The (010) face of Ba₂AuCu (space group Amm2) (film thickness 11.3 Å) was studied in SCAN+rVV10, where its vacuum work function equals 2.88 eV.
ZrS₂I₂ (space group P1̄) was studied in evGW0@r2SCAN, where its theoretical largest energy gap near the Fermi level equals 2.592 eV and its theoretical HOMO-LUMO gap equals 2.592 eV.
Within DFT (r2SCAN), the (110) face of BaSr₂In₃ (space group P4/mmm) (film thickness 8.6 Å) is found to have a density of states within about 0.2 eV of the Fermi energy of 0.841 states/eV per atom.
Ta₂Cr (space group I4/mmm) was studied in DFT-PBEsol, where its bulk elastic modulus equals 223 GPa.
Within PBEsol+DMFT, the (100) surface of VRhAs (space group Pnma) (12.1 Å film) is found to have a maximum long-time d-shell magnetic moment in the paramagnetic phase of 1.044 Bohr magnetons, a largest instantaneous d-shell moment m_inst of 2.151 Bohr magnetons and a quasiparticle mass enhancement of 1.740.
Within DFT (LDA), a neutral S vacancy (next to 3 Mn) in Mn2SnS6 (space group C2/m) (27-atom cell, from the pure elements) (remark: doubtful: it includes the strain energy of another functional's geometry) is found to have an E_form of 2.09 eV.
Within r2SCAN+rVV10, the (100) face of ScZn₂Ga₂ (space group I4/mmm) (film thickness 3.9 Å) is found to have a density of states within about 0.2 eV of the Fermi energy of 0.479 states/eV per atom.
Au₂AgZn (space group P4/mmm) was studied in HSE12s, where its theoretical energy band gap equals 0.00 eV.
VSn₃SSe₇ (space group Cm) was studied in rVV10, where its density of states within about 0.4 eV of the Fermi energy equals 0.427 states/eV per atom, its spin polarization ratio near the Fermi energy equals 32.56 % and its largest atomic spin magnetic moment equals 0.888 Bohr magnetons.
Within SevenNet-l3i5+D3(BJ) (machine-learned potential), a neutral Se vacancy (site 3 of 5) in MgZn6Se5Te2 (space group R3m) (42-atom cell, from the pure elements) is found to have an E_form of 3.83 eV.
A neutral Al-on-P antisite (site 2 of 4) in Ga5AlP6 (space group Pmm2) (24-atom cell) was studied in DFT (r2SCAN) (remark: doubtful: the moment doesn't fit the electron count, so bands are partly filled on this k-mesh), where its total spin moment per cell equals 0.777 Bohr magnetons and its largest atomic spin magnetic moment equals 0.112 Bohr magnetons.
Within r2SCAN+D4, Rb incorporated on the Cs sublattice (10-fold site) in CsPH (space group P1) (on 1 of 12 sublattice sites) is found to have an energy of substitution of 0.15 eV.